DFT results

With PBEsol, we obtain for a neutral interstitial helium atom in cubic Au1 Ca2 Ga1 (No. 225) (supercell of 32 atoms) a density of states within about 0.4 eV of the Fermi energy of 0.561 states/eV per atom.
Calculations on a neutral Fe-on-Pd antisite (site 3 of 3) in FePd3 (I4/mmm) (32-atom cell) with r²SCAN yield a density of states within about 0.4 eV of the Fermi energy of 0.622 states/eV per atom, an electron spin polarization in an energy window around E_F of -50.79 %, a net spin magnetization integrated over the cell of 37.9 Bohr magnetons and a maximum spin magnetic moment on a single atom of 3.590 Bohr magnetons.
Calculations on a chlorine substitutional on boron in CrB-type TaB (with 12.5% chlorine) with HSE06 yield a density of states within about 0.4 eV of the Fermi energy of 0.244 states/eV per atom.
Calculations on tetragonal Bi4 Se1 Y5 (No. 87) with MGGAC yield a density of states within about 0.4 eV of the Fermi energy of 0.239 states/eV per atom.